{"compound": "H-terminated Si(100)-(2×1) (one H per dimer atom)", "system": "etch step (*Si)2(*SiH)SnF + HF(g) → (*Si)(*SiH)SnF2 + *SiH (HF breaking the Sn-Si back bond; Sn in place of the reacting Si atom), 1.18 nm² cell", "method": "r²SCAN+rVV10", "remark": "its k-points omit Γ, so the gap may be too wide", "vacuum-referenced highest occupied eigenvalue of the slab prior to the step [eV]": -5.59, "E_LUMO (slab, before reaction, vs. vacuum) [eV]": -3.97}
{"compound": "SiBr3CH3* → SiBr3* + CH3* on the Si-terminated C49-TiSi2(021) surface (a < c < b)", "method": "r²SCAN+rVV10//rev-vdW-DF2", "remark": "the same calculation in rev-vdW-DF2 missed its lab check", "ETS − EIS, with the adsorbed reactant as initial state [eV]": 1.82, "TS energy vs. gas-phase reactant [eV]": 1.36}
{"compound": "amorphous indium gallium zinc oxide with an atomic ratio of In:Ga:Zn = 4:1:1", "system": "Ga atom (bonded to 4 O at 1.80 to 1.91 Å), defect-free, quenched sample 1", "method": "HSE06 on r²SCAN geometries", "remark": "such values missed their lab check; a learned potential made the glass", "⁷¹Ga quadrupole coupling C_Q (eQV_zz/h) [MHz]": 25.1}
{"compound": "Hf0.5Zr0.5O2 (polar orthorhombic Pca2₁) doped with Ga on 18.8% of the cation sublattice and charge-balanced by vacancies on 4.69% of O sites", "system": "stress-free, one quasi-random Hf13Zr13Ga6O61 cell, uniform polarization reversal with oxygen crossing the cation planes, through Pbcm", "method": "HSE06 on r²SCAN+rVV10 geometries", "calculated band-gap energy (at the transition state) [eV]": 4.80}